DFT results

r2SCAN gives AuAsO4 (space group I-4) a B/G ratio of 1.57, a speed of longitudinal sound waves of 3.95 km s⁻¹, a transverse wave speed cT of 2.32 km s⁻¹, a mean acoustic wave velocity of 2.57 km s⁻¹, a characteristic Debye temperature Θ of 321 K and an amorphous limit of the lattice thermal conductivity of 0.84 W/(m K).